A C atom (bonded to 3 H and C; one of 2 alike) of intact adsorbed ZnEt2 on bare Si0.5Ge0.5(100), with buckled dimers (p(2×2)) (coverage 0.82 per nm²) was studied in r2SCAN+rVV10 (remark: one random arrangement of the alloy; at best metastable, as a reacted form is lower), where its shortest bond length C-H equals 1.09 Å, its longest bond length C-H equals 1.10 Å, its bond length C-C equals 1.53 Å and its height above the adsorbate-free surface's top heavy atom equals 2.2 Å.
Within r2SCAN+rVV10, a C atom (bonded to 3 H and B; C-B 1.61 Å) of intact adsorbed BMe3 on Al2O3(0001) (α phase, clean surface) (surface concentration Γ = 0.73 nm⁻²) is found to have a shortest bond length C-H of 1.09 Å, a longest bond length C-H of 1.12 Å and a height above the adsorbate-free surface's top heavy atom of 2.3 Å.
A C atom (bonded to 3 H and N; C-N 1.45 Å; one of 3 alike) of intact adsorbed Zr(NEtMe)4 on pristine (0001) facet of β-phase Si3N4 (surface concentration Γ = 0.67 nm⁻²) was studied in r2SCAN+rVV10 (remark: the surface is metastable, as it has a lower form; partly dissociated, with a bond stretched by over 18%), where its shortest bond length C-H equals 1.09 Å, its longest bond length C-H equals 1.10 Å and its height above the adsorbate-free surface's top heavy atom equals 3.8 Å.